According to PBE, OsRhAl2 (Fm-3m) has a density of states within about 0.2 eV of the Fermi level of 0.320 states/eV per atom, a mean Fermi velocity of 7.974 10⁵ m/s, a shear modulus (Hill average) of 128.2 GPa, a Young's modulus (Hill average) of 322.0 GPa, an elastic constant C11 of 378.6 GPa and an elastic constant C12 of 140.9 GPa. At the r²SCAN level, SrCaRu2O6 (Imm2) (-0.75% uniaxial strain along [100]) shows a density of states within about 0.2 eV of the Fermi level of 0.283 states/eV per atom, a spin polarisation near the Fermi level of -99.86 %, a largest spin moment on one atom of 1.437 μB, an energy relative to the unstrained cell of 0.494 meV/atom and a uniaxial stress, positive in tension of -1.543 GPa.